1. amorphous Ta<sub>2</sub>O<sub>5</sub> surface bearing 4.7 OH groups per nm², reaction RuCpEt(CO)2 → Ru(C5H5)Et(CO)* + CO (RuCpEt(CO)2 = dicarbonyl(cyclopentadienyl)(ethyl)ruthenium), 1.27 nm² surface unit cell: optB88-vdW//r2SCAN+rVV10 (remark: not checked against measurements; one patch of a glass that a learned potential made; the slab has a lower form) ΔE<sub>rxn</sub> (separated reactants → adsorbed products) 0.66 eV, energy of the separated products relative to the separated reactants 0.92 eV, energy required to desorb the gaseous product 0.26 eV
2. (NH<sub>2</sub> + H)/AlN(10-10) at full coverage (one NH<sub>2</sub> atop each surface Al, one H atop each surface N), band of the N-H stretch of hydrogen-bonded NH bonded to three Al (one mode per cell) at the reacting site after the step N-H* + Hf(NEtMe)4 → N-Hf(NEtMe)3* + HNEtMe, 0.9 nm² supercell: PBEsol (remark: not checked against measurements; the product may have lower forms; rough, from few k-points) IR intensity per cell summed over both in-plane directions 480 km/mol
3. hydroxylated m-ZrO<sub>2</sub>(-111), bridging OH coverage 4.5 nm⁻², MoCl5 adsorbed on a full inhibitor layer of aniline (bound by aniline + OH* → C6H6N* + H2O; 2.3 per nm²), 1.33 nm² surface unit cell: transition-state theory on r2SCAN+rVV10 (remark: not checked against measurements; with estimated vibrations) activation energy for molecular desorption from the Arrhenius equation at 400 °C 2.06 eV, log10 A (s⁻¹), molecular desorption, 400 °C 17.2, log10[k<sub>des</sub>,mol (s⁻¹)] at 250 °C -2.6, log10[k<sub>des</sub>,mol (s⁻¹)] at 400 °C 1.8, log10[k<sub>des</sub>,mol (s⁻¹)] at 550 °C 4.6
4. 4-layer MoS<sub>2</sub> with AbA BcB CaC BcB stacking, stacking written from the bottom layer up, anion sites capitalized: rev-vdW-DF2 (remark: not checked against measurements) distance between neighboring atomic planes at the interface of layers 1 and 2 from the bottom 3.018 Å, distance between neighboring atomic planes at the interface of layers 2 and 3 from the bottom 3.017 Å, distance between neighboring atomic planes at the interface of layers 3 and 4 from the bottom 3.018 Å
5. an extra Cu atom in amorphous Ga2O3, charge +1, mean over cells' lowest sites: r2SCAN (remark: a learned potential made the glass) Bader charge of Cu 0.68 e, net spin moment 0 μB
6. short-circuited Ru(0001)/Hf<sub>0.5</sub>Zr<sub>0.5</sub>O<sub>2</sub>(111)/Ru(0001) capacitor with a polar Pca2_1 film, 6 cation planes thick, ordered alloy, hcp Ru strained to fit the film, abrupt single-domain model, polarization counted from cubic fluorite, polarized from bottom to top, with one O vacancy just under cation plane 6 from the bottom (by its place in the cubic fluorite), on a site that is threefold in the bulk, one per 45 Å², neutral cell: PBEsol with a finer k-mesh on r2SCAN+rVV10 geometries (remark: not checked against measurements) VFE (uncorrected, relative to O<sub>2</sub> at 0 K) 4.66 eV
7. amorphous InGaZnO4 of low density (5.24 g/cm³), Zn atom (bonded to 4 O; 2.46 Å from the defect) at an O vacancy holding one H (charge -1; as H on metal; the missing O was bonded to 2 In and 1 Zn; nearest metals In at 1.6 Å, In at 1.8 Å, Zn at 2.2 Å, Zn at 2.6 Å and In at 3.4 Å): HSE06 on r2SCAN geometries (remark: such values missed their lab check; a learned potential made the glass; metals trap two of the electrons, and in HSE06 such forms are almost never as stable as charge +1) QCC C_Q for Zn-67 20.7 MHz
8. alpha-alumina [R-3c, rhombohedral], vacant Al site, charge +2, spin 3/2, about C1 symmetry, nucleus: Al with 6 O at 1.82 to 1.99 Å, 1.94 Å from the atom with the most spin: PBEsol on HSE06 geometries (remark: a lower, rearranged state exists; the state is in doubt; the isotropic part lacks core polarization) isotropic ²⁷Al HFCC -6.37 MHz, b(²⁷Al) = (A<sub>∥</sub> − A<sub>iso</sub>)/2 0.29 MHz